First-principles data

- reaction Ru(dmpd)* + O* → Ru(CH3C(CH)CHC(CH2)CH3)* + OH* on Ru(0001), dmpd: 2,4-dimethylpentadienyl: harmonic transition-state theory on RPBE//rev-vdW-DF2 log10(kf/s⁻¹) at 200 °C, per site at unit coverages -2.8, log10(kf/s⁻¹) at 300 °C, per site at unit coverages 0.1, log10(kf/s⁻¹) at 400 °C, per site at unit coverages 2.2, lg(k_rev/s⁻¹) at 300 °C, site-normalised, unit coverages 3.6